Calculated properties

r2SCAN on r2SCAN+rVV10 geometries gives the reaction Si-O + NH3 → Si-NH2 + H-O of one molecule with one Si-O bond in densified SiO$_2$ glass (scission of a representative 1.62 Å bond, with 4 O around the attacked silicon and 2 Si subtending 137° at the leaving oxygen) (remark: not checked against measurements; the glass is a bond-switching model; other bonds change too) an E(pre-reaction complex) − E(empty glass) − E(free molecule) of 0.24 eV.